crystal  symmetry  case  functional  remark  net spin magnetisation per cell [μ_B]  largest atomic spin magnetic moment [μ_B]
wurtzite-stannite MgCu2SiS4  -  Pt_Cu center, 12.5% Pt-doped  DFT-r2SCAN  -  1  0.335
wolframite-type NiMoO4  -  Ca_Mo center, 25% Ca-doped  DFT-PBEsol  not the ground state  4.002  0.794
Sn3GeS3Se5  P3m1, no. 156  Cr_Sn center (site 2 of 3), 1 in every 12 substituted  DFT-PBEsol  doubtful: the moment doesn't fit the electron count, so bands are partly filled on this k-mesh  2.159  3.176
Mn3RhN  P-4m2, no. 115  Al_Rh center, 1 in every 8 substituted  DFT-HSE06  -  0.364  3.670
Li2InGaSe4  I-4, no. 82  Pb_Ga center, 1 in every 5 substituted  r2SCAN+rVV10  -  1  0.143
Sr2MgS3  P-3m1  neutral Cu interstitial, 24-atom cell  DFT-r2SCAN  doubtful  0.111  0.006
Rb2CrF5  P4/mmm, no. 123  F_i^{0} center, 32-atom host supercell  v2-sregTM  doubtful  0.003  2.539
CaMgGe  P4/nmm, no. 129  As_Ge center, 1 in every 8 substituted  DFT-PBEsol  doubtful: the moment doesn't fit the electron count, so bands are partly filled on this k-mesh  0.624  0.034